When Zr3InN4 in Pm-3m is calculated with PBE, the electronic DOS in a window of about ±0.2 eV centered on the Fermi energy is 0.300 states/eV per atom.